crystal, case, functional, remark, on-site IFC of Mo (isotropic) [eV/Å²]
InAs, "Mo_In, q = +1, 2 unpaired spins", DFT (r2SCAN), the host's gap nearly or wholly closes in this functional, 13.4